DFT results

Task: estimate the HSE06 result for tetragonal Ba2Cu3O6Y (carriers: holes) (remark: without spin-orbit coupling).
Answer: minimum same-k energy spacing between the topmost valence band and the next near the valence band maximum in HSE06 0.00 eV

Q: What does HSE06 give for tetragonal TlPb2Br5 (thallium dilead pentabromide) [I4/mcm, No. 140] (carriers: holes)?
A: The minimum same-k energy spacing between the topmost valence band and the next near the valence band maximum in HSE06 is 0.05 eV.

Task: estimate the HSE06 result for monoclinic In2Te3 (indium sesquitelluride) [Cm, No. 8] (carriers: both).
Answer: minimum same-k energy spacing between the topmost valence band and the next near the valence band maximum in HSE06 0.03 eV

Task: estimate the HSE06 result for cubic F3PbTl [Pm-3m, No. 221] (remark: or more).
Answer: minimum same-k energy spacing between the topmost valence band and the next near the valence band maximum in HSE06 3.00 eV

Task: estimate the HSE06 result for orthorhombic Ag2MgTe2 [Fdd2, No. 43] (carriers: both).
Answer: minimum same-k energy spacing between the topmost valence band and the next near the valence band maximum in HSE06 0.07 eV and HSE06 DOS effective mass m*_d (electron or hole, whichever is larger) 0.46 m_0

Task: estimate the HSE06 result for orthorhombic As2Mg2Zn [Fdd2, No. 43] (carriers: both).
Answer: minimum same-k energy spacing between the topmost valence band and the next near the valence band maximum in HSE06 0.12 eV and HSE06 DOS effective mass m*_d (electron or hole, whichever is larger) 0.34 m_0

Task: estimate the HSE06 result for orthorhombic Br5LaTl2 [Pnma, No. 62] (carriers: holes).
Answer: minimum same-k energy spacing between the topmost valence band and the next near the valence band maximum in HSE06 0.34 eV

Task: estimate the HSE06 result for tetragonal Br5KSn2 [I4/mcm, No. 140] (carriers: holes).
Answer: minimum same-k energy spacing between the topmost valence band and the next near the valence band maximum in HSE06 0.06 eV

Q: What does HSE06 give for rhombohedral LiO2Ta [R3m, No. 160] (remark: or more)?
A: The minimum same-k energy spacing between the topmost valence band and the next near the valence band maximum in HSE06 is 3.00 eV.

Q: What does HSE06 give for rhombohedral GaGeTe (gallium germanium telluride) [R-3m, No. 166] (carriers: both)?
A: The minimum same-k energy spacing between the topmost valence band and the next near the valence band maximum in HSE06 is 0.59 eV, the e–h direction contrast at the HSE06 level is 6.5 and the HSE06 mean effective mass m* of the heavier charge carrier is 0.22 m_0.

Task: estimate the HSE06 result for tetragonal CdMgTe4Zn2 [I-42m, No. 121] (carriers: both).
Answer: minimum same-k energy spacing between the topmost valence band and the next near the valence band maximum in HSE06 0.04 eV and HSE06 DOS effective mass m*_d (electron or hole, whichever is larger) 0.60 m_0

Q: What does HSE06 give for cubic Ac2Ge2O7 [Fd-3m, No. 227] (carriers: holes)?
A: The minimum same-k energy spacing between the topmost valence band and the next near the valence band maximum in HSE06 is 0.27 eV.